formula & symmetry & system & method & remark & result \\
\hline
hydroxylated hexagonal La2O3(0001), with 10.0 OH per nm² & - & C atom (in CH4AlO; bonded to 3 H and Al) of the adsorbed product of the step O-AlMe2* + H2O → O-AlMe(OH)* + CH4 (earlier: AlMe3 monomer binds at O-H and loses Me as CH4), coverage 0.83 per nm² & r2SCAN on r2SCAN+rVV10 geometries & one of several forms of this termination; the surface is metastable, as it has a lower form; the product may have lower forms & initial-state Bader charge of C (no core hole) -0.69 e \\
rutile GeO2 & P42/mnm & F on O's site next to a vacancy of O, charge 0, spin 1/2, about C2v symmetry, nucleus: O with 3 Ge at 1.88 to 1.89 Å, 4.37 Å from the atom with the most spin, mean of 4 alike & DFT-HSE06 & - & ¹⁷O isotropic hyperfine coupling constant -7.74 MHz; ¹⁷O dipolar hyperfine coupling T (A∥ = a_iso + 2T) -0.82 MHz; CQ(¹⁷O) 7.83 MHz; asymmetry parameter of the electric-field-gradient (EFG) tensor 0.06; local spin population from Voronoi analysis 0.005 electrons; l = 0 projected spin population in the atom's PAW sphere 0.001 electrons \\
the first transition state in the aqueous oxidation of the Si-C bond of Si(OH)2F-CH3 (a cluster model of a low-k organosilicate) by peracetic acid & - & 3 further explicit waters, etchant at 1 mol/L, multistep oxidation; at this point: Si-O forms and H transfer & B3LYP-D4/C-PCM & - & r(Si–C_leaving) 1.857 Å; magnitude of the imaginary frequency ν‡ 252 cm⁻¹; internuclear distance of the nascent Si–O bond 2.082 Å; forming bond–leaving group bond angle 85 deg \\
a-In–Ga–Zn–O with cation ratio In:Ga:Zn = 3:1:1 & - & O atom (bonded to 1 In and 2 Ga; 2.55 Å from the defect) at an O vacancy with one H 3.6 Å away (charge -1; as H on metal; the missing O was bonded to 3 In; the metals nearest to the vacant site are Ga at 1.7 Å, In at 1.7 Å, In at 2.3 Å, In at 3.1 Å and In at 3.1 Å) & LAK on r2SCAN geometries & such values missed their lab check; a learned potential made the glass; it may ionize in a larger cell; metals trap two of the electrons, and in HSE06 such forms are almost never as stable as charge +1 & ¹⁷O NMR quadrupolar coupling parameter C_Q 4.68 MHz \\
a-In–Ga–Zn–O with cation ratio In:Ga:Zn = 4:1:1 & - & In atom (bonded to 5 O; to 6 O without the defect; 2.49 Å from the defect) at an O vacancy (charge +2; the missing O was bonded to 2 In, 1 Ga and 1 Zn; nearest metals Zn at 2.2 Å, Ga at 2.3 Å, In at 2.5 Å, In at 2.5 Å and Ga at 3.2 Å) & LAK on r2SCAN geometries & such values missed their lab check, which had only other elements; a learned potential made the glass; includes a lasting rearrangement of the glass; the sign means little, as η is near 1 & ¹¹⁵In quadrupole coupling C_Q (eQV_zz/h) 116 MHz \\
GaN (gallium nitride) & - & complex formed by a calcium-for-gallium substitution and a manganese-for-gallium substitution, total spin moment of 2 μB in the +1 charge state and 3 μB in the 0 charge state & DFT-r2SCAN & such energies were too low in their lab check & vertical photoluminescence energy for electron capture at charge +1 0.93 eV; vertical photoionization energy for electron emission from charge state 0 2.16 eV; vertical optical emission energy, defect to valence band, charge 0 before capture 0.21 eV; E_opt (vertical), hole photoionization to the valence band from charge +1 1.43 eV \\
amorphous indium-gallium oxide (2:1 In:Ga) & - & In atom (bonded to 6 O at 2.08 to 2.44 Å) (the lower in coupling of 2 such), quenched, defect-free, sample ID 6 & LAK on r2SCAN geometries & such values missed their lab check, which had only other elements; a learned potential made the glass & ¹¹⁵In quadrupole coupling C_Q (eQV_zz/h) 242 MHz \\
clean m-HfO2(-111) & - & C atom (bonded to 3 H and C) of intact adsorbed EtCOOH, coverage 0.76 × 10¹⁴ cm⁻² & r2SCAN ΔSCF on r2SCAN+rVV10 geometries & its lab check passed, but had no case like this; at best metastable, as a reacted form is lower; a bond of the surface opens & binding energy Eb of the carbon 1s level with respect to the vacuum level of the surface without adsorbates (calibrated to one measured line) 289.84 eV \\
α-quartz silica & P3221 & complex formed by an arsenic-for-silicon substitution and a hafnium-for-silicon substitution, charge-state-specific ground-state geometry & DFT-r2SCAN & not checked against measurements & relaxation volume of the defect with charge +1, electron chemical potential at the VBM 16.9 Å3; relaxation volume in charge state +1 with the Fermi level at the conduction band minimum 31.8 Å3; strain derivative of the defect formation energy, dE_f/dε, for biaxial tension in the (001) plane, q = +1, EF at the VBM -60 meV/%; rate of change of the formation energy with uniaxial-stress tensile strain along [100], q = +1, Fermi energy at the valence band edge, lowest value over orientations -63 meV/%; maximum strain derivative of the defect formation energy over orientations, uniaxial tension along [100], charge state +1, Fermi level at the VBM 42 meV/% \\
H at the Σ5 (310)[001] symmetric tilt grain boundary in fcc Al & - & interstitial, 3.96 solute atoms per nm² & r2SCAN + Landauer transport & this method missed its lab check on pure metals' clean boundaries; the solute changed the boundary's structure; may not be converged & additional specific resistance due to the solute 0.075 fΩ m²; specific resistance 0.420 fΩ m²; R̄ 37.7 %; area-normalized Landauer conductance 0.8965 ×10¹⁵ S/m² \\
a-In–Ga–Zn–O with cation ratio In:Ga:Zn = 3:2:1 & - & O atom (neighbours Ga at 1.88 Å (which has 4 O), Ga at 2.01 Å (5 O), In at 2.13 Å (5 O), In at 2.48 Å (5 O); 3.34 Å from the defect) at an O vacancy holding one H (charge +1; as H on metal; the missing O was bonded to 1 In, 1 Ga and 2 Zn; nearest metals In at 2.0 Å, Zn at 2.1 Å, Zn at 2.3 Å, Ga at 2.5 Å and In at 3.6 Å) & DFT-r2SCAN & not checked against measurements; a learned potential made the glass; includes a lasting rearrangement of the glass; without the cell's charged background, about 0.2 eV higher per unit of positive charge; with the core hole its sign may differ & O 1s binding energy shift in the initial-state approximation, relative to the O mean in the pristine film 0.99 eV; ΔEB(O 1s, initial state) with respect to the same site in the defect-free cell -0.37 eV \\
Ta5N6 & P63/mcm & calcium diffusing interstitially & DFT-r2SCAN & - & net Bader charge of the Ca atom in the transition state 1.23 e; Ca magnetic moment at the saddle point 0 μB; V_rel (saddle point) 22.3 Å3; d_min(Ca-N) at the TS 2.27 Å; d_min(Ca-Ta) at the TS 2.94 Å \\
NbAl3 (niobium trialuminide) & I4/mmm & vacancy-mediated rhenium diffusion, Re substituting for Al together with an Al vacancy as the initial state, whose lowest-energy solute-vacancy complex places Re on an Nb site & DFT-r2SCAN & not checked against measurements; an upper bound; activation energies built on it missed their lab check & activation energy for migration within the (001) plane 1.75 eV; upper bound on the 3D migration barrier 2.13 eV; highest saddle-point energy for solute jumps, relative to the most stable solute–vacancy pair 1.57 eV \\
Si & P63/mmc & N on Si's site at the I3 (T2) stacking fault on (0001), charge +1, relative to its site in the bulk & PBEsol on rescaled r2SCAN geometries (VASP) & not checked against measurements & E_site at d = 1.2 Å from the fault center (hexagonal layer) -0.029 eV; site energy at 2.0 Å from the fault center (cubic stacking) -0.013 eV; site energy at 4.3 Å from the fault center (cubic stacking) -0.016 eV \\
reaction Zr(CH3O)(MeCp)2(CH3)(g) + 25/6 Al(CH3CH(CH2)CH3)3(g) → ZrAl3(s) + 7/6 Al(MeCp)(g) + cyclo[C(CH2)CHCHCHCH](g) + 25/4 CH3CH(CH3)CH3(g) + 25/4 CH3C(CH2)CH3(g) + CO(g) + 35/12 H2(g) & - & - & r2SCAN+rVV10//rev-vdW-DF2 & this method missed its lab check, putting depositions too far uphill & ΔEel for the reaction 6.85 eV; ΔG at 200 °C with each gas at 1 bar -3.49 eV; ΔG at 300 °C with each gas at 1 bar -5.42 eV; ΔG at 400 °C with each gas at 1 bar -7.33 eV \\
ferroelectric LiTaO3 & R3c & Ni on Li's site, with the pure elements as reservoirs & r2SCAN with HSE06 band edges & not checked against measurements & formation energy (EF = Eg/2) 1.97 eV; energetically most favorable charge state, Fermi level halfway between VBM and CBM 1 e \\